1T-TaSe<sub>2</sub> | r2SCAN+D3(BJ) | electronic density of states near the Fermi level (within about 0.4 eV) 0.473 states/eV per atom
YRu<sub>2</sub>P<sub>2</sub> [#69] | HSE06 | electronic density of states near the Fermi level (within about 0.4 eV) 0.263 states/eV per atom
TiMoN2 [P-6] | LDA | electronic density of states near the Fermi level (within about 0.4 eV) 0.202 states/eV per atom
Hg<sub>3</sub>Ga<sub>3</sub>Sb<sub>2</sub>AsTe<sub>3</sub> [#8] | rev-vdW-DF2 | electronic density of states near the Fermi level (within about 0.4 eV) 0.081 states/eV per atom
RuAl [#10] | HSE06 | electronic density of states near the Fermi level (within about 0.4 eV) 0.617 states/eV per atom
Y<sub>4</sub>Co<sub>4</sub>Si<sub>3</sub>Ge [#107] | LDA | electronic density of states near the Fermi level (within about 0.4 eV) 0.859 states/eV per atom
Si<sub>4</sub>Ge<sub>2</sub>SnC [#8] | HSE06 | electronic density of states near the Fermi level (within about 0.4 eV) 0.108 states/eV per atom | enthalpy of mixing ΔH<sub>mix</sub> from the Cm end members Si<sub>2</sub>GeSn and Si<sub>2</sub>GeC 171.3 meV/atom
ZrRu<sub>2</sub>N<sub>3</sub> [#123] | WC | electronic density of states near the Fermi level (within about 0.4 eV) 0.930 states/eV per atom | spin polarization near E<sub>F</sub> -3.94 % | maximum spin magnetic moment on a single atom 0.527 μ_B
Mg3Cu3S4Te2 [P3m1] | r2SCAN+SOC | electronic density of states near the Fermi level (within about 0.4 eV) 0.574 states/eV per atom
Ti<sub>6</sub>C<sub>5</sub> [#12] | N12 | electronic density of states near the Fermi level (within about 0.4 eV) 0.306 states/eV per atom
HfIrCoIn [#44] | r2SCAN | electronic density of states near the Fermi level (within about 0.4 eV) 0.320 states/eV per atom | spin polarization near E<sub>F</sub> 58.34 % | highest Gamma-point phonon wavenumber of the calculated cell 196.7 1/cm | maximum spin magnetic moment on a single atom 1.380 μ_B
Al<sub>4</sub>PtNi [#10] | HSE06 | electronic density of states near the Fermi level (within about 0.4 eV) 0.266 states/eV per atom
TaNbWC<sub>3</sub> [#42] | r2SCAN | electronic density of states near the Fermi level (within about 0.4 eV) 0.378 states/eV per atom
Ca<sub>2</sub>ScWO<sub>6</sub> [#12] | PBEsol | electronic density of states near the Fermi level (within about 0.4 eV) 0.360 states/eV per atom | Voigt–Reuss–Hill shear modulus 79.52 GPa | Young's modulus (Voigt–Reuss–Hill average) 206.2 GPa | isotropic Poisson ratio (VRH) 0.297 | longitudinal wave velocity of the polycrystalline aggregate 7.007 km/s | transverse wave speed c<sub>T</sub> in a polycrystalline solid 3.767 km/s
MnGaSn [#107], +1.5% (001) biaxial strain | r2SCAN | electronic density of states near the Fermi level (within about 0.4 eV) 0.533 states/eV per atom | highest Gamma-point phonon wavenumber of the calculated cell 173.6 1/cm | maximum spin magnetic moment on a single atom 3.982 μ_B
In<sub>3</sub>Sn<sub>2</sub>PbSb<sub>3</sub> [#146] | PBEsol | electronic density of states near the Fermi level (within about 0.4 eV) 0.395 states/eV per atom | Voigt–Reuss–Hill shear modulus 18.40 GPa | Young's modulus (Voigt–Reuss–Hill average) 48.22 GPa | highest Gamma-point phonon wavenumber of the calculated cell 132.1 1/cm | enthalpy of mixing ΔH<sub>mix</sub> from the P3m1 end members InSnSb and InPbSb 2.406 meV/atom | isotropic Poisson ratio (VRH) 0.310